Computed values

1. amorphous In-Ga-Zn oxide (In:Ga:Zn = 1:3:2), Zn atom (bonded to 4 O; 3.96 Å from the defect) at an O vacancy holding one H (charge +1; as H on metal; the missing O was bonded to 3 Ga and 1 Zn; nearest metals Ga at 1.8 Å, Ga at 2.2 Å, Ga at 2.3 Å, Zn at 2.3 Å and Ga at 2.9 Å): HSE06 on r2SCAN geometries (remark: such values missed their lab check; a learned potential made the glass) zinc-67 quadrupolar coupling C_Q 23.4 MHz
2. amorphous InGaZnO4 (cooled at 3 K/ps), Zn atom (bonded to 4 O; to 5 O without the defect; 3.65 Å from the defect) at an O vacancy (charge +2; the missing O was bonded to 1 Ga and 2 Zn; nearest metals Ga at 2.0 Å, Zn at 2.1 Å, Zn at 2.7 Å, Ga at 3.1 Å and Ga at 3.1 Å): r²SCAN (remark: such values missed their lab check; a learned potential made the glass; the structure isn't a minimum in HSE06; includes a lasting rearrangement of the glass) zinc-67 quadrupolar coupling C_Q -10.6 MHz, asymmetry parameter η of the electric field gradient tensor 0.79
3. amorphous In-Ga-Zn oxide (In:Ga:Zn = 5:1:6), Zn atom (bonded to 3 O and 1 H; to 4 O without the defect; 1.99 Å from the defect) at an O vacancy holding one H (charge +1; as H on metal; the missing O was bonded to 2 In and 2 Zn; nearest metals Zn at 2.0 Å, In at 2.2 Å, Zn at 2.2 Å, In at 2.3 Å and Ga at 3.7 Å): r²SCAN (remark: such values missed their lab check; a learned potential made the glass; the sign means little, as η is near 1) zinc-67 quadrupolar coupling C_Q -40.6 MHz, asymmetry parameter η of the electric field gradient tensor 0.98
4. amorphous indium gallium zinc oxide with an atomic ratio of In:Ga:Zn = 1:3:6, Zn atom (neighbours O at 1.95, 2.03, 2.09, 2.09 and 2.21 Å; nearest metal Zn at 2.67 Å; 2.82 Å from the defect) at interstitial H (charge +1; as a hydroxyl; nearest metals Zn at 2.4 Å, Zn at 2.5 Å, Zn at 2.6 Å, Zn at 2.8 Å and Zn at 2.9 Å): LAK on r2SCAN geometries (remark: such values missed their lab check; a learned potential made the glass; includes a lasting rearrangement of the glass) zinc-67 quadrupolar coupling C_Q 2.5 MHz, asymmetry parameter η of the electric field gradient tensor 0.74
5. amorphous indium gallium zinc oxide with an atomic ratio of In:Ga:Zn = 3:1:1, Zn atom (bonded to 4 O; 3.13 Å from the defect) at interstitial H (charge +1; as a hydroxyl; nearest metals In at 2.4 Å, In at 2.5 Å, In at 2.6 Å, Ga at 3.1 Å and In at 3.1 Å): HSE06 on r2SCAN geometries (remark: such values missed their lab check; a learned potential made the glass) zinc-67 quadrupolar coupling C_Q 21.8 MHz
6. amorphous indium gallium zinc oxide with an atomic ratio of In:Ga:Zn = 1:2:1, Zn atom (bonded to 4 O at 1.91 to 1.99 Å), defect-free, melt-quenched sample 4: HSE06 on r2SCAN geometries (remark: such values missed their lab check; a learned potential made the glass) zinc-67 quadrupolar coupling C_Q 17.9 MHz
7. amorphous indium gallium zinc oxide with an atomic ratio of In:Ga:Zn = 1:1:4, Zn atom (bonded to 4 O at 1.96 to 1.99 Å), defect-free, melt-quenched sample 3: r²SCAN (remark: such values missed their lab check; a learned potential made the glass) zinc-67 quadrupolar coupling C_Q 14.1 MHz, asymmetry parameter η of the electric field gradient tensor 0.70
8. In-Zn-O in the amorphous phase (In:Zn at. ratio 1:3), Zn atom (bonded to 4 O; 2.99 Å from the defect) at an O vacancy (charge 0; the missing O was bonded to 2 In and 2 Zn; nearest metals Zn at 1.5 Å, In at 1.9 Å, In at 2.4 Å, Zn at 2.6 Å and Zn at 3.0 Å): HSE06 on r2SCAN geometries (remark: such values missed their lab check; a learned potential made the glass; it may ionize in a larger cell; includes a lasting rearrangement of the glass) zinc-67 quadrupolar coupling C_Q -14.6 MHz
9. amorphous indium gallium zinc oxide with an atomic ratio of In:Ga:Zn = 3:1:2, Zn atom (bonded to 5 O at 1.96 to 2.21 Å), defect-free, melt-quenched sample 6: HSE06 on r2SCAN geometries (remark: such values missed their lab check; a learned potential made the glass) zinc-67 quadrupolar coupling C_Q -19.1 MHz
10. amorphous In-Zn oxide (In:Zn = 1:5), Zn atom (bonded to 4 O at 1.94 to 2.03 Å), defect-free, quenched sample 2: LAK on r2SCAN geometries (remark: such values missed their lab check; a learned potential made the glass) zinc-67 quadrupolar coupling C_Q 20.3 MHz
11. Ga-Zn-O in the amorphous phase (Ga:Zn at. ratio 1:5), Zn atom (bonded to 4 O; 3.53 Å from the defect) at interstitial H (charge -1; as H on metal; nearest metals Zn at 1.6 Å, Zn at 2.7 Å, Zn at 2.8 Å, Zn at 3.0 Å and Zn at 3.2 Å): LAK on r2SCAN geometries (remark: such values missed their lab check; a learned potential made the glass; usually not the lowest form at this charge; includes a lasting rearrangement of the glass) zinc-67 quadrupolar coupling C_Q 17.6 MHz
12. In-Zn-O in the amorphous phase (In:Zn at. ratio 1:2), Zn atom (bonded to 4 O; 2.54 Å from the defect) at an O vacancy (charge +2; the missing O was bonded to 1 In and 3 Zn; nearest metals In at 2.3 Å, Zn at 2.4 Å, Zn at 2.5 Å, Zn at 2.7 Å and Zn at 3.3 Å): HSE06 on r2SCAN geometries (remark: such values missed their lab check; a learned potential made the glass) zinc-67 quadrupolar coupling C_Q 32.3 MHz
13. Ga-Zn-O in the amorphous phase (Ga:Zn at. ratio 1:1), Zn atom (bonded to 4 O; 3.76 Å from the defect) at an O vacancy (charge 0; the missing O was bonded to 2 Ga and 2 Zn; nearest metals Ga at 1.4 Å, Ga at 1.6 Å, Zn at 2.3 Å, Zn at 2.8 Å and Zn at 2.9 Å): HSE06 on r2SCAN geometries (remark: such values missed their lab check; a learned potential made the glass) zinc-67 quadrupolar coupling C_Q -22.2 MHz
14. amorphous indium gallium zinc oxide with an atomic ratio of In:Ga:Zn = 10:1:1, Zn atom (bonded to 4 O; to 5 O without the defect; 2.27 Å from the defect) at an O vacancy (charge +2; the missing O was bonded to 3 In and 1 Zn; nearest metals Zn at 2.3 Å, In at 2.3 Å, In at 2.4 Å, In at 2.7 Å and Zn at 3.1 Å): LAK on r2SCAN geometries (remark: such values missed their lab check; a learned potential made the glass) zinc-67 quadrupolar coupling C_Q 23.4 MHz
15. amorphous In-Ga-Zn oxide (In:Ga:Zn = 5:1:3), Zn atom (bonded to 5 O at 1.91 to 2.24 Å), defect-free, quenched sample 2: r2SCAN with semicore states (remark: such values missed their lab check; a learned potential made the glass) zinc-67 quadrupolar coupling C_Q 19.9 MHz
16. amorphous indium gallium zinc oxide with an atomic ratio of In:Ga:Zn = 4:2:3, Zn atom (bonded to 3 O; to 4 O without the defect; 3.98 Å from the defect) at interstitial H (charge -1; as H on metal; nearest metals Ga at 1.8 Å, In at 1.8 Å, Zn at 2.5 Å, In at 2.8 Å and Ga at 2.8 Å): r²SCAN (remark: such values missed their lab check; a learned potential made the glass; usually not the lowest form at this charge) zinc-67 quadrupolar coupling C_Q 45.9 MHz, asymmetry parameter η of the electric field gradient tensor 0.14
17. Ga-Zn-O in the amorphous phase (Ga:Zn at. ratio 1:2), Zn atom (bonded to 4 O at 1.96 to 2.03 Å), defect-free, melt-quenched sample 2: r2SCAN with semicore states (remark: such values missed their lab check; a learned potential made the glass) zinc-67 quadrupolar coupling C_Q -15.1 MHz
18. amorphous indium gallium zinc oxide with an atomic ratio of In:Ga:Zn = 2:3:1, Zn atom (neighbours O at 1.94, 1.94 and 1.98 Å; H at 1.62 Å; nearest metal Zn at 2.88 Å; 1.62 Å from the defect) at interstitial H (charge -1; as H on metal; nearest metals Zn at 1.6 Å, Ga at 1.9 Å, Zn at 2.3 Å, Ga at 2.8 Å and Ga at 3.0 Å): HSE06 on r2SCAN geometries (remark: such values missed their lab check; a learned potential made the glass; usually not the lowest form at this charge; the sign means little, as η is near 1) zinc-67 quadrupolar coupling C_Q 8.0 MHz, asymmetry parameter η of the electric field gradient tensor 0.97
19. amorphous In-Ga-Zn oxide (In:Ga:Zn = 2:1:2), Zn atom (bonded to 5 O; 3.47 Å from the defect) at an O vacancy holding one H (charge +1; as H on metal; the missing O was bonded to 1 In, 1 Ga and 1 Zn; nearest metals Ga at 1.6 Å, Zn at 2.0 Å, In at 2.4 Å, Zn at 3.5 Å and Zn at 3.7 Å): LAK on r2SCAN geometries (remark: such values missed their lab check; a learned potential made the glass) zinc-67 quadrupolar coupling C_Q -14.4 MHz
20. In-Zn-O in the amorphous phase (In:Zn at. ratio 5:1), Zn atom (bonded to 4 O; 3.99 Å from the defect) at an O vacancy (charge +2; the missing O was bonded to 4 In; nearest metals In at 2.1 Å, In at 2.2 Å, In at 2.4 Å, In at 2.8 Å and In at 3.6 Å): LAK on r2SCAN geometries (remark: such values missed their lab check; a learned potential made the glass) zinc-67 quadrupolar coupling C_Q -18.0 MHz
21. amorphous indium gallium zinc oxide with an atomic ratio of In:Ga:Zn = 1:1:2, Zn atom (bonded to 4 O; 3.93 Å from the defect) at an O vacancy (charge 0; the missing O was bonded to 2 In and 2 Zn; nearest metals Zn at 1.7 Å, In at 1.7 Å, In at 2.3 Å, Zn at 3.0 Å and Ga at 3.5 Å): HSE06 on r2SCAN geometries (remark: such values missed their lab check; a learned potential made the glass; the structure isn't a minimum in HSE06) zinc-67 quadrupolar coupling C_Q -5.5 MHz